First-principles data

## Sn3GeSi8 [Cm, monoclinic], -0.75% axial strain in the [001] direction
DFT (LDA) results
cell volume per atom: 24.2 Å^3/atom

## CdGeO3 [R-3c], at 5 GPa
DFT-PBEsol results
orientationally averaged effective hole mass (harmonic average): 1.889 m₀

## CuAuSe [Cmcm, orthorhombic]
SOGGA11 results
formation enthalpy: 0.00 eV atom⁻¹

## PdCaO3 [P63/mmc, hexagonal]
DFT-PBEsol results
average electron effective mass: 0.88 m₀

## SnCo8 [I4/mmm, tetragonal], moments aligned ferromagnetically
DFT-PBEsol results
a-axis lattice constant: 7.551 Å
c-axis lattice parameter: 3.559 Å
density: 9.659 g/cm3
average nearest-neighbor distance: 2.364 Å

## La4AsSe7 [P-4m2, tetragonal], at the lattice parameters of La4AsTe7
hybrid DFT (HSE06) results
density of states within about 0.4 eV of the Fermi energy: 0.174 states/eV per atom

## Cu5Hg [Cmmm]
DFT (LDA) results
cell volume per atom: 12.4 Å^3/atom

## Lu3CaSe4 [Cmmm, orthorhombic]
DFT (r2SCAN) results
Debye temperature (elastic): 271.7 K